Calculated properties

| Crystal | Symmetry | Case | Method | Remark | Result |
|---|---|---|---|---|---|
| InP(001)-2×2:H | - | reaction SiH4(g) + H* → SiH3* + H2(g) (exchange with a surface group; the molecule's H atom bonds to the surface group's H atom, and the rest of the molecule stays on the surface) at a surface P atom, 1.39 nm² periodic cell with one H atom on every dimer | transition-state theory on ωB97M-V//r2SCAN+rVV10 | not checked against measurements | log10 of the reaction rate per free site in s⁻¹ from the gas at 1 Torr and 400 °C -6.9; log10 of the reaction rate per free site in s⁻¹ from the gas at 1 Torr and 550 °C -4.9; log10 of the reaction rate per free site in s⁻¹ from the gas at 1 Torr and 700 °C -3.4; lg(k/s⁻¹), adsorbed state → TS, at 400 °C -0.6; lg(k/s⁻¹), adsorbed state → TS, at 550 °C 1.8; lg(k/s⁻¹), adsorbed state → TS, at 700 °C 3.5 |
| polar Pca2₁ Hf0.5Zr0.5O2 with cation-site fractions of 3.12% Zn and 3.12% W | - | unstressed, one Hf15Zr15ZnWO64 SQS, +P to −P along the lowest unconstrained path located, 32 f.u. switched | HSE06 on r2SCAN+rVV10 geometries | - | calculated band gap (at the transition state) 4.22 eV |
| HfSiO4 | I41/amd | Mn_Hf, +2 charge state, S = 5/2, symmetry close to Cs | HSE | - | combined contribution of all hafnium atoms to the net spin magnetisation -0.01 electrons; combined contribution of all manganese atoms to the net spin magnetisation 3.03 electrons; combined contribution of all oxygen atoms to the net spin magnetisation 1.99 electrons; combined contribution of all silicon atoms to the net spin magnetisation -0.01 electrons |
| indium gallium oxide (amorphous, 1 In per 2 Ga) | - | O atom (neighbours Ga at 1.90 Å (which has 4 O), Ga at 2.02 Å (5 O), In at 2.04 Å (4 O); 3.97 Å from the defect) at an O vacancy (charge +2; the missing O was bonded to 3 Ga; nearest metals Ga at 2.1 Å, Ga at 2.4 Å, Ga at 2.5 Å, In at 3.2 Å and Ga at 3.3 Å), 1 eV smearing, energy calibration from the experimental ZnO peak position | r2SCAN with a full core hole | such values missed their lab check; a learned potential made the glass | oxygen K-edge photoabsorption onset (defined by σ reaching 0.25 Mb) 531.95 eV; normalized first moment of the O K-edge XAS spectrum over 528–548 eV 538.62 eV; O K-edge XANES peak energy (peak 1 of 4) 533.9 eV; photon energy of O K-edge absorption peak 2 of 4 538.3 eV; O K-edge XANES peak position (peak 3 of 4) 541.7 eV; O K-edge XAS peak position (4th of 4 peaks) 545.2 eV |
| surface reaction CH3OH(ads) → CH3(ads) + OH(ads) on C6H6-covered Mo(321) (1.2 C6H6 per nm²) | - | surface cell area 1.67 nm² | optB88-vdW//rev-vdW-DF2 | the same calculation in rev-vdW-DF2 missed its lab check on clean surfaces' barriers; any barrier to entering the layer is left out | transition-state level on the energy profile, with the gas-phase reactant as zero -0.28 eV |
| aqueous-phase oxidation of GeH3-SiH3 (a cluster representing SiGe) at the Ge-Si bond by the ClO⁻ ion | - | 3 addl. explicit H2O, 1 M etchant, alt. path (not lowest found), stepwise oxidation | r2SCAN-D4/SMD//B3LYP-D4 | this method missed its lab check; the vibrations don't confirm a saddle; only the oxidant's O transfer was searched, and its Cl transfer may be much faster; ωB97M-V's barriers for Ge and SiGe are far above those from measured etch rates | Gibbs energy of activation at 25 °C taken as the largest increase from the reactants or any preceding minimum 40.6 kJ/mol |
| amorphous In-Ga-Zn-O (In:Ga:Zn = 1:1:4) | - | O vacancy with one H 2.3 Å away (charge 0; as H on metal; the missing O was bonded to 1 In and 3 Zn; the metals nearest to the vacant site are Zn at 1.7 Å, Zn at 1.8 Å, Zn at 1.8 Å, In at 2.3 Å and Ga at 3.6 Å) | r²SCAN | not checked against measurements; a learned potential made the glass; it may ionize in a larger cell; this form is never the stable one in HSE06 | square root of the second central moment of the full EPR spectrum due to In, Ga and H hyperfine interactions 14.7 mT; square root of the second central moment of the full EPR spectrum due to In, Ga and H hyperfine interactions without the nucleus contributing most 8.2 mT; spin participation ratio (as a fraction of a cell of about 160 atoms) 0.076 |
| Ru at the Σ5 (001) twist GB in fcc Ir | - | one impurity atom per 0.74 nm² | RPBE | only its sign in r2SCAN was checked against measurements | effect of solute on work of separation, per solute atom, Rice-Wang (positive = cohesion-enhancing, negative = embrittling), ground-state solute site on either fracture surface -0.03 eV |
| gaseous GaMe2(OiPr) | - | name: isopropoxodimethylgallium | G0W0@ωB97X-D3(BJ)//ωB97X-D3(BJ) | not checked against measurements | ionisation energy of occupied level 14, counted from the highest, degenerate levels grouped 22.1 eV; ionisation energy of occupied level 15, counted from the highest, degenerate levels grouped 22.2 eV; ionisation energy of occupied level 16, counted from the highest, degenerate levels grouped 24.0 eV; ionisation energy of occupied level 17, counted from the highest, degenerate levels grouped 25.6 eV; ionisation energy of occupied level 18, counted from the highest, degenerate levels grouped 25.7 eV; ionisation energy of occupied level 19, counted from the highest, degenerate levels grouped 29.8 eV |
| the gas-phase dissociative ionization e⁻ + MoCl5(NH2) → MoCl4(NH2)⁺ + Cl + 2 e⁻ | - | - | CCSD(T)//ωB97X-D3(BJ) | not checked against measurements; some of this molecule's thresholds have a large triples correction | thermochemical threshold at 0 K 10.12 eV |
| Nb diffusing along the Rh(111)/TiN(111) CSL interface (Ti termination) | - | 16:13 heterointerface supercell, azimuthal angle 13.9°, misfit strain of -0.4% and -0.4% accommodated in TiN | r²SCAN | this method missed its lab check; an idealized interface; metastable, as the host can rebuild around the defect | relative energy of the substitutional Nb–vacancy pair on Rh sites, referenced to the most stable Nb state there 1.21 eV |
| baddeleyite-type HfO2 | - | (Lu_Hf + C_O) complex, charge +2, spin 1/2, on the O site with 3 Hf at a mean 2.08 Å, about C1 symmetry, nucleus: Hf with 6 O at 2.06 to 2.22 Å and 1 C at 2.30 Å, 2.3 Å from the atom with the most spin | DD-PBE0 on HSE06 geometries | the isotropic part lacks core polarization | isotropic hyperfine coupling constant of ¹⁷⁷Hf 38.8 MHz; dipolar ¹⁷⁷Hf hyperfine coupling constant T (A∥ = a_iso + 2T) 11.8 MHz |